{"formula": "Ga6P5As", "sg": "P3m1", "case": "+4.5% shear strain between [0001] and [1-100]", "xc": "GFN1-xTB (tight binding)", "strain energy [meV per atom]": 4.411, "shearing stress [GPa]": 1.383}
{"formula": "NaY2CuS4", "sg": "Cmcm", "case": "+0.75% uniaxial strain along [001]", "xc": "PBEsol", "strain energy [meV per atom]": 0.310, "uniaxial stress (tension positive) [GPa]": 0.634}
{"formula": "ordered HgS0.75Te0.25", "sg": "I-42m", "case": "+2.4% biaxial strain in the (001) plane", "xc": "PBE", "strain energy [meV per atom]": 3.721, "average in-plane stress (tensile positive) [GPa]": 0.820}
{"formula": "Y2ScInN4", "sg": "Cm", "case": "-2% biaxial strain in the (001) plane", "xc": "PBEsol", "strain energy [meV per atom]": 12.22, "average in-plane stress (tensile positive) [GPa]": -7.692}
{"formula": "2H-AuAlO2", "case": "+1% biaxial strain in the (0001) plane", "xc": "PBEsol", "strain energy [meV per atom]": 2.249, "average in-plane stress (tensile positive) [GPa]": 3.557}
{"formula": "Sn3PtS8", "sg": "R-3m", "case": "+1.6% biaxial strain in the (0001) plane, other dimensions held", "xc": "PBE", "strain energy [meV per atom]": 2.981, "average in-plane stress (tensile positive) [GPa]": 1.395}
{"formula": "Pt10Zn3Sn3", "sg": "Amm2", "case": "-1.2% biaxial strain in the (100) plane", "xc": "SevenNet-0 (machine-learned potential)", "strain energy [meV per atom]": 1.338, "average in-plane stress (tensile positive) [GPa]": -1.095}
{"formula": "ordered Ge2.5Si0.5N4", "sg": "I-4", "case": "+2.25% shear strain between [100] and [001]", "xc": "PBE", "strain energy [meV per atom]": 2.716, "shearing stress [GPa]": 3.426}
{"formula": "ordered ZnS0.5Te0.5", "sg": "R3m", "case": "+0.75% uniaxial strain along [0001]", "xc": "MACE-MPA-0 (machine-learned potential)", "strain energy [meV per atom]": 0.384, "uniaxial stress (tension positive) [GPa]": 0.666}
{"formula": "K4Li2AsP", "sg": "Amm2", "case": "-3% biaxial strain in the (001) plane", "xc": "PET-OMAD-S+D3(BJ) (machine-learned potential)", "strain energy [meV per atom]": 6.831, "average in-plane stress (tensile positive) [GPa]": -1.464}
{"formula": "cubic stannous telluride", "case": "+3% biaxial strain in the (001) plane", "xc": "SevenNet-0 (machine-learned potential)", "strain energy [meV per atom]": 20.20, "average in-plane stress (tensile positive) [GPa]": 3.037}
{"formula": "Pb6CdZnSe8", "sg": "P2/m", "case": "-3% biaxial strain in the (001) plane", "xc": "PET-OMAD-S (machine-learned potential)", "strain energy [meV per atom]": 9.428, "average in-plane stress (tensile positive) [GPa]": -2.044}